DFT results

1. Mg2AlVO6 (space group R3, no. 146): r2SCAN meta-GGA vibrational frequency with the highest IR intensity 446 cm⁻¹, IR intensity of the most intense mode 3143 km/mol, total IR intensity 11700 km/mol, max. polar LO freq. 832 cm⁻¹
2. barite-type SrSO4: r2SCAN meta-GGA vibrational frequency with the highest IR intensity 1062 cm⁻¹, IR intensity of the most intense mode 831 km/mol, total IR intensity 3255 km/mol, max. polar LO freq. 1263 cm⁻¹
3. RuC4O4 (space group Ibam, no. 72): r2SCAN+rVV10 and r2SCAN vibrational frequency with the highest IR intensity 2002 cm⁻¹, IR intensity of the most intense mode 2884 km/mol, total IR intensity 7569 km/mol, max. polar LO freq. 2099 cm⁻¹
4. Ba2SiO4 (space group P2_1/m, no. 11): r2SCAN meta-GGA vibrational frequency with the highest IR intensity 889 cm⁻¹, IR intensity of the most intense mode 658 km/mol, total IR intensity 3843 km/mol, max. polar LO freq. 955 cm⁻¹
5. NH4BeF3 (space group P21/c): r2SCAN+rVV10 and r2SCAN vibrational frequency with the highest IR intensity 3244 cm⁻¹, IR intensity of the most intense mode 977 km/mol, total IR intensity 5281 km/mol, max. polar LO freq. 3519 cm⁻¹
6. Ba2GeO4 (space group P2_1/c, no. 14): r2SCAN meta-GGA vibrational frequency with the highest IR intensity 701 cm⁻¹, IR intensity of the most intense mode 547 km/mol, total IR intensity 4071 km/mol, max. polar LO freq. 798 cm⁻¹
7. TiGeTe4 (space group Cmc2_1, no. 36): r2SCAN+rVV10 and r2SCAN vibrational frequency with the highest IR intensity 202 cm⁻¹, IR intensity of the most intense mode 340 km/mol, total IR intensity 820 km/mol, max. polar LO freq. 272 cm⁻¹
8. ilmenite NaBiO3 (space group R-3, no. 148): r2SCAN meta-GGA vibrational frequency with the highest IR intensity 428 cm⁻¹, IR intensity of the most intense mode 1029 km/mol, total IR intensity 2543 km/mol, max. polar LO freq. 581 cm⁻¹
9. ScAlCO (space group P63mc): r2SCAN meta-GGA vibrational frequency with the highest IR intensity 600 cm⁻¹, IR intensity of the most intense mode 2639 km/mol, total IR intensity 6163 km/mol, max. polar LO freq. 826 cm⁻¹
10. HfGe2O6 (space group C2/c, no. 15): r2SCAN meta-GGA vibrational frequency with the highest IR intensity 672 cm⁻¹, IR intensity of the most intense mode 1348 km/mol, total IR intensity 7150 km/mol, max. polar LO freq. 996 cm⁻¹
11. BaRhTeO6 (space group P312): r2SCAN and HSE06 vibrational frequency with the highest IR intensity 459 cm⁻¹, IR intensity of the most intense mode 2975 km/mol, total IR intensity 5450 km/mol, max. polar LO freq. 690 cm⁻¹
12. Rb2B12H12 (space group Fm-3): r2SCAN meta-GGA vibrational frequency with the highest IR intensity 2560 cm⁻¹, IR intensity of the most intense mode 3908 km/mol, total IR intensity 4528 km/mol, max. polar LO freq. 2576 cm⁻¹
13. LaHfF7 (space group P2_1, no. 4): r2SCAN meta-GGA vibrational frequency with the highest IR intensity 465 cm⁻¹, IR intensity of the most intense mode 702 km/mol, total IR intensity 3303 km/mol, max. polar LO freq. 632 cm⁻¹
14. smirnite (Bi2O2(TeO3)): r2SCAN+rVV10 and r2SCAN vibrational frequency with the highest IR intensity 521 cm⁻¹, IR intensity of the most intense mode 922 km/mol, total IR intensity 7469 km/mol, max. polar LO freq. 767 cm⁻¹
15. EuAu3(CN)6·3H2O (space group P63/mcm): PBEsol+U vibrational frequency with the highest IR intensity 3507 cm⁻¹, IR intensity of the most intense mode 6197 km/mol, total IR intensity 13403 km/mol, max. polar LO freq. 3541 cm⁻¹
16. Ca3Co(SeO3)4 (space group I4_1/a, no. 88): r2SCAN+U and HSE06 vibrational frequency with the highest IR intensity 684 cm⁻¹, IR intensity of the most intense mode 2484 km/mol, total IR intensity 9296 km/mol, max. polar LO freq. 852 cm⁻¹
17. Ba2IrTaO6 (space group Fm-3m, no. 225): r2SCAN meta-GGA vibrational frequency with the highest IR intensity 550 cm⁻¹, IR intensity of the most intense mode 7153 km/mol, total IR intensity 12233 km/mol, max. polar LO freq. 712 cm⁻¹
18. LiTaO3 (space group P-1, no. 2): r2SCAN meta-GGA vibrational frequency with the highest IR intensity 341 cm⁻¹, IR intensity of the most intense mode 1207 km/mol, total IR intensity 4709 km/mol, max. polar LO freq. 809 cm⁻¹
19. Cd2Ta2O7 (space group Fd-3m): r2SCAN meta-GGA vibrational frequency with the highest IR intensity 311 cm⁻¹, IR intensity of the most intense mode 6007 km/mol, total IR intensity 17504 km/mol, max. polar LO freq. 751 cm⁻¹
20. TiSnO3 (space group P2_1/m, no. 11): r2SCAN+rVV10 and r2SCAN vibrational frequency with the highest IR intensity 657 cm⁻¹, IR intensity of the most intense mode 1477 km/mol, total IR intensity 6699 km/mol, max. polar LO freq. 851 cm⁻¹
21. Hf2N2S (space group P-3m1, no. 164): r2SCAN meta-GGA vibrational frequency with the highest IR intensity 524 cm⁻¹, IR intensity of the most intense mode 4352 km/mol, total IR intensity 7058 km/mol, max. polar LO freq. 696 cm⁻¹
22. AcCl3 (space group P6_3/m, no. 176): r2SCAN+rVV10 and r2SCAN vibrational frequency with the highest IR intensity 152 cm⁻¹, IR intensity of the most intense mode 344 km/mol, total IR intensity 674 km/mol, max. polar LO freq. 234 cm⁻¹
23. alpha-Zr2O(PO4)2: r2SCAN meta-GGA vibrational frequency with the highest IR intensity 1019 cm⁻¹, IR intensity of the most intense mode 2217 km/mol, total IR intensity 15359 km/mol, max. polar LO freq. 1255 cm⁻¹
24. SrAgF5 (space group C2/c, no. 15): r2SCAN and HSE06 vibrational frequency with the highest IR intensity 475 cm⁻¹, IR intensity of the most intense mode 662 km/mol, total IR intensity 2190 km/mol, max. polar LO freq. 579 cm⁻¹
25. Sr3SiO (space group Imma): r2SCAN+rVV10 and r2SCAN vibrational frequency with the highest IR intensity 137 cm⁻¹, IR intensity of the most intense mode 803 km/mol, total IR intensity 3939 km/mol, max. polar LO freq. 363 cm⁻¹
26. NaCuZrS3 (space group Cmcm, no. 63): r2SCAN meta-GGA vibrational frequency with the highest IR intensity 147 cm⁻¹, IR intensity of the most intense mode 1496 km/mol, total IR intensity 3477 km/mol, max. polar LO freq. 341 cm⁻¹
27. C12H16F6N2O4V2 (space group P-1, no. 2): r2SCAN+rVV10 and HSE06 vibrational frequency with the highest IR intensity 2975 cm⁻¹, IR intensity of the most intense mode 8854 km/mol, total IR intensity 23024 km/mol, max. polar LO freq. 3505 cm⁻¹
28. YBO2Se (space group Cmc2_1, no. 36): r2SCAN meta-GGA vibrational frequency with the highest IR intensity 1465 cm⁻¹, IR intensity of the most intense mode 2280 km/mol, total IR intensity 4646 km/mol, max. polar LO freq. 1587 cm⁻¹
29. MgCdO2 (space group R-3m): r2SCAN meta-GGA vibrational frequency with the highest IR intensity 318 cm⁻¹, IR intensity of the most intense mode 1557 km/mol, total IR intensity 2546 km/mol, max. polar LO freq. 599 cm⁻¹
30. Sr2PN3 (space group Cmce, no. 64): r2SCAN meta-GGA vibrational frequency with the highest IR intensity 482 cm⁻¹, IR intensity of the most intense mode 1303 km/mol, total IR intensity 7347 km/mol, max. polar LO freq. 1015 cm⁻¹
31. Ag2PbGeS4 (space group Ama2, no. 40): r2SCAN meta-GGA vibrational frequency with the highest IR intensity 375 cm⁻¹, IR intensity of the most intense mode 310 km/mol, total IR intensity 2802 km/mol, max. polar LO freq. 401 cm⁻¹
32. AlNbO4 (space group Pnc2, no. 30): r2SCAN meta-GGA vibrational frequency with the highest IR intensity 479 cm⁻¹, IR intensity of the most intense mode 1359 km/mol, total IR intensity 7816 km/mol, max. polar LO freq. 912 cm⁻¹